Calculated properties

Compound & Space group & Case & Theory & Remark & Result & experiment \\
\hline
A15 Mo3Ga & Pm-3n, cubic & +2.25% (001) biaxial strain, out-of-plane dimension fixed & DFT-PBE & - & density of states within about 0.2 eV of the Fermi level 0.493 states/eV per atom; energy relative to the unstrained cell 24.41 meV/atom; mean in-plane stress, positive in tension 10.92 GPa & - \\
omega-titanium & - & - & DFT-PBEsol & - & density of states within about 0.2 eV of the Fermi level 0.967 states/eV per atom; mean Fermi velocity 2.310 10⁵ m/s; energy relative to the hcp structure -13.53 meV/atom & - \\
fluorite-type cobalt disilicide & - & - & DFT-PBE & - & density of states within about 0.2 eV of the Fermi level 0.353 states/eV per atom; mean Fermi velocity 7.324 10⁵ m/s; shear modulus (Hill average) 64.77 GPa; Young's modulus (Hill average) 173.0 GPa; elastic constant C11 233.2 GPa; elastic constant C12 145.6 GPa & Young's modulus = 160 GPa, C11 = 225 GPa (single crystal, 298 K, ultrasonic), C12 = 138 GPa (single crystal, 298 K, ultrasonic) \\
hexagonal chromium vanadium sulfide CrVS4 & P-6m2, hexagonal & -1.5% (0001) biaxial strain & DFT (LDA) & - & density of states within about 0.2 eV of the Fermi level 0.476 states/eV per atom; largest spin moment on one atom 0.000 μB; energy relative to the unstrained cell 5.706 meV/atom; mean in-plane stress, positive in tension -4.126 GPa & - \\
Co2Si & P63/mmc & - & DFT-PBEsol & - & density of states within about 0.2 eV of the Fermi level 0.924 states/eV per atom & - \\
cubic Mg-Cu-Sn compound MgCu4Sn & F-43m, cubic & pressurized to 8 GPa & DFT-PBE & doubtful & density of states within about 0.2 eV of the Fermi level 0.143 states/eV per atom & - \\
tetragonal Mn-Co-Sn compound Mn3Co3Sn2 & P-4m2, tetragonal & - & DFT-PBEsol & doubtful & density of states within about 0.2 eV of the Fermi level 1.078 states/eV per atom; spin polarisation near the Fermi level -58.09 % & - \\
orthorhombic WPN3 & Amm2, orthorhombic & - & DFT-PBE & doubtful & density of states within about 0.2 eV of the Fermi level 0.100 states/eV per atom & - \\
tetragonal Mn-Fe-Ni compound MnFeNi6 & P4/mmm, tetragonal & - & DFT-PBE & - & density of states within about 0.2 eV of the Fermi level 0.713 states/eV per atom; spin polarisation near the Fermi level -40.68 %; largest spin moment on one atom 3.292 μB & - \\
Ti5C2N3 & R-3m & on the lattice of Zr5C2N3 & vdW-DF-C09 & - & density of states within about 0.2 eV of the Fermi level 0.450 states/eV per atom & - \\
NbZrC & P3m1 & - & DFT-PBE & - & density of states within about 0.2 eV of the Fermi level 1.014 states/eV per atom; mean Fermi velocity 2.694 10⁵ m/s & - \\
rhombohedral Hg2AsI & R3m, rhombohedral & - & r2SCAN+rVV10 & - & density of states within about 0.2 eV of the Fermi level 0.064 states/eV per atom & - \\
orthorhombic tantalum titanium silicide TaTiSi2 & Cmmm, orthorhombic & -0.8% (010) biaxial strain & DFT (LDA) & - & density of states within about 0.2 eV of the Fermi level 0.505 states/eV per atom; energy relative to the unstrained cell 2.503 meV/atom; mean in-plane stress, positive in tension -3.412 GPa & - \\
Bi2RuAlO6 & P4/mmm & on the lattice of Bi2RuFeO6 & DFT-r2SCAN & - & density of states within about 0.2 eV of the Fermi level 0.380 states/eV per atom & - \\
monoclinic titanium platinum palladium silicide Ti2PtPdSi4 & Pm, monoclinic & - & DFT-PBE & - & density of states within about 0.2 eV of the Fermi level 0.440 states/eV per atom & - \\
FeSe & - & sheet & DFT-r2SCAN & doubtful & density of states within about 0.2 eV of the Fermi level 0.627 states/eV per atom & - \\